DFT results

ωB97M-V//ωB97X-D3(BJ) predicts that the gas-phase dissociation SbCl3(NMe3)⁺ (in loosely held pieces) → SbCl2(NMe3) + Cl⁺ (remark: not checked against measurements) has a dissociation energy at 0 K of 8.68 eV.
r²SCAN ΔSCF on r²SCAN+rVV10 geometries predicts that a C atom (in CH3; bonded to 3 H, and to Pt of the surface; one of 2 alike) of reacted InMe3 (split into CH3In (on Pt) and 2 × CH3 (on Pt)) on uncovered (111) face of platinum (coverage 0.94 × 10¹⁴ cm⁻²) (remark: its lab check passed, but had no case like this; other products may be lower) has a C 1s binding energy (referenced to the Fermi level, calibrated to one measured line) of 283.02 eV.